At the r2SCAN meta-GGA level, an O atom (neighbours Zn at 1.95 Å (which has 4 O), In at 2.17 Å (3 O), In at 2.19 Å (5 O), In at 2.25 Å (5 O); 2.82 Å from the defect) at an O vacancy holding one H (charge 0; as H on metal; the missing O was bonded to 4 In; nearest metals In at 2.2 Å, In at 2.3 Å, In at 2.6 Å, In at 2.7 Å and Ga at 3.6 Å) in reduced-density amorphous InGaZnO4 (ρ = 5.53 g cm⁻³) (remark: not checked against measurements; a learned potential made the glass; this form is never the stable one in HSE06) shows an A_iso(¹⁷O) of -91.0 MHz, a ¹⁷O hyperfine tensor eigenvalue closest to zero of -73.0 MHz, a principal value of A(¹⁷O) with the second-largest magnitude of -73.0 MHz and a ¹⁷O hyperfine tensor eigenvalue of greatest magnitude of -127 MHz.